Calculations on the reaction Ni(CH2CHCH)(Cp)* → Ni(Cp)* + CH2CHCH* on Ni/Si-terminated NiSi(010) (axes b < a < c) with r²SCAN+rVV10//rev-vdW-DF2 (remark: this method puts whole depositions too far uphill; an adsorbate's ring lies on the surface, and has nearly left its metal) yield a Δ_rE for separately adsorbed species of -0.94 eV. Calculations on the reaction O-H* + (O)2HfCl2* → (O)3HfCl* + HCl (later ligand exchange; following O-H* + HfCl4 → O-HfCl3* + HCl and then O-H* + O-HfCl3* → (O)2HfCl2* + HCl; the grafted Hf is bonded to two O and one OH of the surface) on hydroxylated α-Al2O3(0001), with 15.3 bridging OH per nm² (1.37 nm² cell) with HSE06-D3(BJ)//r²SCAN+rVV10 (remark: not checked against measurements) yield a reaction energy to separated products at the most favourable site found of 1.55 eV. Calculations on the reaction Hf(NMe2)4 → Hf(NMe2)3* + NMe2* (dissociative adsorption) on Mo(110) with a 0.5 ML p(2×1) O overlayer in threefold hollow sites (periodic surface cell, 1.12 nm²) with rev-vdW-DF2//r²SCAN+rVV10 (remark: not checked against measurements) yield a reaction energy ΔE, separated reactants → product of -2.92 eV and a ΔE_rxn from the separated reactants to the product, at the most favourable site found of -3.26 eV. With RPBE//rev-vdW-DF2, we obtain for the surface reaction H2O* → OH* + H* over Ir(211) in the presence of 1.6 adsorbed acac groups per nm² (1.82 nm² cell, acac: acetylacetonate) (remark: not checked against measurements; the layer rearranges into a lower form than its reference; the layer has a lower arrangement that the search missed; the search may have missed a lower arrangement of the layer) a Δ_rE for separately adsorbed species of -0.50 eV.